DFT results

Q: What does r2SCAN+rVV10 with independent particles and HSE06's gap give for Zn2SnS2Cl4 (space group P-4m2)?
A: The Abbe number Vd is 18.6, the variation of the optical absorption onset with polarisation is 1.02 eV, the ε∞ (IPA) is 3.97, the photovoltaic efficiency limit for an absorber thickness of 500 nm is 4.0 % and the optical absorption coefficient α at 589 nm is 0.00 per μm.

Task: estimate the r2SCAN+rVV10 with independent particles and HSE06's gap result for monoclinic KLaP₂S₆ (space group P2₁/c).
Answer: Abbe number Vd 18.0

Q: What does r2SCAN with independent particles and HSE06's gap give for monoclinic lead lutetium oxide Pb₄Lu₂O₇ (space group P2₁)?
A: The Abbe number Vd is 12.6, the variation of the optical absorption onset with polarisation is 0.27 eV, the ε∞ (IPA) is 4.94, the photovoltaic efficiency limit for an absorber thickness of 500 nm is 3.2 % and the optical absorption coefficient α at 589 nm is 0.00 per μm.

Q: What does r2SCAN+rVV10 with independent particles and HSE06's gap give for hexagonal DyHS (space group P6₃/mmc)?
A: The Abbe number Vd is 13.7, the variation of the optical absorption onset with polarisation is 1.16 eV, the ε∞ (IPA) is 6.82, the photovoltaic efficiency limit for an absorber thickness of 500 nm is 5.5 % and the optical absorption coefficient α at 589 nm is 0.00 per μm.

Task: estimate the r2SCAN with independent particles and G0W0's gap result for monoclinic aluminium antimonate (AlSbO₄) (space group P2/c).
Answer: Abbe number Vd 62.9, variation of the optical absorption onset with polarisation 0.59 eV, ε∞ (IPA) 3.34, photovoltaic efficiency limit for an absorber thickness of 500 nm 0.0 % and optical absorption coefficient α at 589 nm 0.00 per μm

Task: estimate the r2SCAN with independent particles and HSE06's gap result for ZnSnO2 (space group Pca21).
Answer: Abbe number Vd 11.6, variation of the optical absorption onset with polarisation 0.59 eV, ε∞ (IPA) 4.55, photovoltaic efficiency limit for an absorber thickness of 500 nm 2.3 % and optical absorption coefficient α at 589 nm 0.00 per μm

Task: estimate the r2SCAN with independent particles and HSE06's gap result for triclinic lead lanthanum oxide Pb₄La₂O₇ (space group P1̄).
Answer: Abbe number Vd 14.9, variation of the optical absorption onset with polarisation 0.16 eV, ε∞ (IPA) 4.58, photovoltaic efficiency limit for an absorber thickness of 500 nm 1.2 % and optical absorption coefficient α at 589 nm 0.00 per μm

Task: estimate the r2SCAN with independent particles and HSE06's gap result for rock-salt baria.
Answer: Abbe number Vd 26.2, variation of the optical absorption onset with polarisation 0.00 eV, ε∞ (IPA) 3.69, photovoltaic efficiency limit for an absorber thickness of 500 nm 1.0 % and optical absorption coefficient α at 589 nm 0.00 per μm
Experimentally, it has an electronic permittivity of 4 (square of refractive index).

Q: What does r2SCAN with independent particles and HSE06's gap give for monoclinic mercury(I) tungstate (Hg₂WO₄) (space group P2₁/c)?
A: The Abbe number Vd is 12.1, the variation of the optical absorption onset with polarisation is 0.21 eV, the ε∞ (IPA) is 5.13, the photovoltaic efficiency limit for an absorber thickness of 500 nm is 1.1 % and the optical absorption coefficient α at 589 nm is 0.00 per μm.

Task: estimate the r2SCAN with independent particles and HSE06's gap result for Pb2ScNbO6 (space group R3).
Answer: Abbe number Vd 20.9, variation of the optical absorption onset with polarisation 0.00 eV, ε∞ (IPA) 5.62, photovoltaic efficiency limit for an absorber thickness of 500 nm 0.0 % and optical absorption coefficient α at 589 nm 0.00 per μm

Q: What does r2SCAN with independent particles and HSE06's gap give for orthorhombic lead zinc oxide Pb₂ZnO₃ (space group Cmc2₁)?
A: The Abbe number Vd is 15.5, the variation of the optical absorption onset with polarisation is 0.40 eV, the ε∞ (IPA) is 4.50, the photovoltaic efficiency limit for an absorber thickness of 500 nm is 0.6 % and the optical absorption coefficient α at 589 nm is 0.00 per μm.

Task: estimate the r2SCAN with independent particles and HSE06's gap result for orthorhombic scandium tin oxide Sc₂SnO₄ (space group Pnma).
Answer: Abbe number Vd 12.3